Simulation summary

ScAl2N3 in Cm, no. 8, neutral nitrogen vacancy (site 1 of 6), 36-atom cell, chemical potentials of the pure elements by LDA (remark: doubtful: it includes the strain energy of another functional's geometry) => formation energy 4.90 eV
CsMnCrF6 in P312, no. 149, neutral interstitial chromium, periodic cell with 27 atoms by PBEsol => net spin moment of the cell 30 μB, largest spin moment on one atom 4.538 μB